Pb3BiV3O12 in Cc | r2SCANh | theoretical least direct gap: 3.74 eV
AlB2-type CrB$_{2}$ in P6/mmm | PBE0 | formation energy: -0.26 eV per atom; vs experiment: formation enthalpy = -0.434 eV/atom (298 K)
bixbyite In$_{2}$O$_{3}$ in Ia$\bar{3}$ | DFT (LDA) | formation energy: -1.88 eV per atom; vs experiment: formation enthalpy = -930.9 kJ/mol (298 K)
Y3Fe5O12 in Ia-3d | DFT (r2SCAN) | lattice constant a: 12.414 Å; vs experiment: a = 12.376 Å
full-Heusler VRu$_{2}$Si | hybrid DFT (HSE06) | formation energy: -0.90 eV per atom
Hg$_{3}$Se$_{2}$Br$_{2}$ in C2/m, geometry optimized at the r²SCAN+rVV10 level | hybrid DFT (HSE06) | theoretical least direct gap: 2.44 eV; vs experiment: band gap = 2.22 eV (direct)
InHfPd$_{2}$ in Fm$\bar{3}$m | DFT-PBE | volume: 18.0 Å³ per atom
NiLa in Cmcm | hybrid DFT (HSE06) | volume: 22.9 Å³ per atom